Q: What does mBJ give for monoclinic Hf₂Br₆Cl (C2, #5)?
A: The band gap calculated with the modified Becke–Johnson potential is 1.39 eV.

Q: What does mBJ give for rhombohedral thallium bismuth telluride Tl₃BiTe₃ (R3c, #161)?
A: The band gap calculated with the modified Becke–Johnson potential is 1.06 eV.

Q: What does mBJ give for triclinic sodium lithium molybdenum oxide NaLi₃MoO₅ (P1̄, #2)?
A: The band gap calculated with the modified Becke–Johnson potential is 3.66 eV.

Task: estimate the mBJ result for tetragonal Cs₂PtI₄Cl₂ (I4/mmm, #139).
Answer: band gap calculated with the modified Becke–Johnson potential 0.87 eV

Measurements on HfSiO4 (amorphous) find a band gap of 6.0 eV.
Task: estimate the mBJ result for zircon-type hafnium silicate.
Answer: band gap calculated with the modified Becke–Johnson potential 7.39 eV

Q: What does mBJ give for elpasolite Rb2NaYF6 (Fm-3m)?
A: The band gap calculated with the modified Becke–Johnson potential is 9.79 eV.